Computed values

mBEEF predicts that intermetallic Ta6Nb6PdPt3 (R3) (remark: doubtful: it includes the strain energy of another functional's geometry) has a mixing enthalpy with respect to R32 Ta3Nb3Pt2 and R32 Ta3Nb3Pd2 of -0.242 meV atom⁻¹.